| Compound | Space group | System | Theory | Remark | Result | experiment |
|---|---|---|---|---|---|---|
| OSe2VY | C2/m | at 2.5 GPa | LDA | - | net moment 0.40 μB per atom | - |
| Br6Mo | R-3 | at 4 GPa | r²SCAN+rVV10 | - | volume 24.9 Å³ per atom | - |
| Th2N2Se | P-3m1 | +2% uniaxial strain along [1-100] | r2SCAN | - | lattice constant a 4.093 Å; lattice constant c 7.162 Å; density 9.254 g/cm³; mean distance to the nearest neighbour 2.516 Å; shortest distance from Th to its first shell of neighbours 2.357 Å; longest distance from Th to its first shell of neighbours 2.428 Å | unstrained Th2N2Se (Ce2O2S type, P-3m1): a = 4.029, c = 7.156 Å (X-ray diffraction), density 9.43 g/cm³ (X-ray density, X-ray diffraction) |
| Al3Ca2Cu | R-3m | - | r2SCAN | - | resistivity from phonons at 300 K (in the basal plane) 15.19 μΩ cm; resistivity from phonons at 300 K (along c) 18.23 μΩ cm; electron-phonon coupling constant λ 0.361; electrons' mean free path at 300 K 9.220 nm | - |
| AsBiSeZn | R3m | - | PBEsol | doubtful: the gap is so narrow that the bands may be crossed or inverted | theoretical smallest direct gap 0.603 eV | - |
| HfNbZnIn | P4mm | - | mBEEF | - | volume 18.2 Å³ per atom | - |
| WPt2Cu | P4/mmm | -1.5% biaxial strain in the (100) plane | HISS+SOC | - | volume 13.9 Å³ per atom | - |
| Na2PtO2 | P-3m1 | - | PBEsol+U | without LO-TO splitting | top optical phonon 398 cm⁻¹ | - |
| As4Ca2HfZr | P2/m | cell parameters taken from Ca2HfZrP4 | r2SCAN | without LO-TO splitting | top optical phonon 274 cm⁻¹ | - |
| Ti6Al3C2N | Cm | +1.2% biaxial strain in the (010) plane | PBEsol | - | volume 13.6 Å³ per atom | - |
| AsB4N2P | P3m1 | sheared by +1.5% between the [11-20] and [0001] axes | GFN1-xTB (tight binding) | - | lowest optical phonon at the zone centre (negative if imaginary) 126.8 cm⁻¹ | - |
| Al3HfN3Zr5 | Cm | - | PET-OMat-S (machine-learned potential) | - | lowest optical phonon at the zone centre (negative if imaginary) 80.95 cm⁻¹ | - |